Simulation summary

L21 MnCo2Sn, substitutional Li impurity at the Co site (LiCo), 6.25% Li doping
functional: PBEsol
lattice constant a: 5.904 Å
mean distance from the doped site to its 8 nearest neighbours: 2.562 Å
change in volume per atom: 0.205 %

GaAl3PAs3 (#38), substitutional Sn impurity at the As site (SnAs) (next to 4 Al), site fraction 1/18
functional: r2SCAN
lattice constant a: 3.992 Å
lattice constant b: 8.009 Å
lattice constant c: 11.27 Å
mean distance from the doped site to its 4 nearest neighbours: 2.590 Å
change in volume per atom: 1.246 %

Sc3CF3 (#148)
functional: r2SCAN+D3(BJ)
lattice constant a: 5.698 Å
lattice constant c: 19.55 Å
density: 3.695 g/cm³
mean distance to the nearest neighbour: 2.179 Å
mean spacing of the layers: 6.519 Å

Bi3O4I (P4/mmm)
functional: HSE06
lattice constant a: 3.964 Å
lattice constant c: 9.746 Å
density: 8.866 g/cm³
mean distance to the nearest neighbour: 2.450 Å
mean distance from I to its 20 nearest neighbours: 3.828 Å